Simulation summary

1. SrRu2GeAs [I4mm], (100) slab, 6.3 Å thick film: r2SCAN+rVV10 density of states within about 0.2 eV of the Fermi level 0.801 states/eV per atom
2. UFe2CSi [Cmcm]: HSE06 density of states within about 0.2 eV of the Fermi level 0.215 states/eV per atom, spin polarisation near the Fermi level -69.52 %, largest spin moment on one atom 1.533 μB
3. Zr3Au [P4/mmm], (110) surface, 11.3 Å film: r2SCAN density of states within about 0.2 eV of the Fermi level 1.122 states/eV per atom
4. TiCrAs [P-62m], (10-10) slab, 17.0 Å thick film: r2SCAN (remark: doubtful) density of states within about 0.2 eV of the Fermi level 0.588 states/eV per atom, spin polarisation near the Fermi level 22.83 %, largest spin moment on one atom 3.227 μB